Simulation summary

compound, symmetry, method, formation energy from the elements [eV/atom], measured
WMoCl6, P-31m, r2SCAN+U+rVV10, -1.16, -
OsTiSi, P-62m, r2SCAN, -0.77, -
PtMgO3, R-3, r2SCAN+rVV10, -1.62, -
MnO (manganese(II) oxide), I-4m2, r2SCAN+rVV10, -1.93, "MnO (cubic, Fm-3m): formation enthalpy = -385 kJ/mol (298 K)"
alpha-magnesium antimonide, -, HSEsol, -0.49, formation enthalpy = -68 kcal/mol
NbNiP, P-62m, r2SCAN, -0.85, -
K2AgFeBr6, P21/c, r2SCAN+rVV10, -1.17, -
Cd4BaNa, P63mc, r2SCAN, -0.25, -